Calculated properties

optB88-vdW run on VW8 [#139] (remark: doubtful: it includes the strain energy of another functional's geometry) finished: formation energy = 0.0 eV per atom